{"compound": "Al2S2Se2Sr", "space_group": "Cccm", "method": "HSE", "volumetric mass density [g/cm³]": 3.387, "⟨d_NN⟩ [Å]": 2.430, "a [Å]": 6.092, "b [Å]": 10.78, "lattice parameter c [Å]": 10.86, "average distance from Sr to its 8 nearest neighbors [Å]": 3.217}
{"compound": "K2MnI5Br", "space_group": "I4mm", "method": "r²SCAN", "volumetric mass density [g/cm³]": 4.118, "⟨d_NN⟩ [Å]": 2.924, "a [Å]": 7.911, "lattice parameter c [Å]": 10.92, "mean bond length between the K site and its 12 nearest neighbours [Å]": 3.926}